DFT results

r2SCAN+rVV10 gives non-polar orthorhombic (Pbcn) HfO2 with N on 1.56% of the anion sites and H on 1.56% of the anion sites (stress-free, Hf32O62NH cell) an ECN(Hf) of 5.8, a mean Hf bond length of 2.081 Å, an ECN(O) of 2.9, a mean O bond length of 2.081 Å, an ECN(N) of 3.0 and a mean N bond length of 2.023 Å.
r2SCAN+rVV10 predicts that S-substituted tetragonal HfO₂ (P42/nmc) with S on 6.25% of the anion sites (Hf₃₂O₆₀S₄ supercell, zero stress) (remark: the tetragonal cell is distorted, and is tetragonal only on average) has an ECN(Hf) of 6.2, a mean Hf bond length of 2.133 Å, an ECN(O) of 3.3, a mean O bond length of 2.130 Å, an ECN(S) of 4.1 and a mean S bond length of 2.536 Å.